Simulation summary

ReFe3, (0001) film, about 10 Å thick ({0001} on the underlying hexagonal axes), with Os for the outermost Fe; PBE (remark: doubtful); vacuum work function: 5.31 eV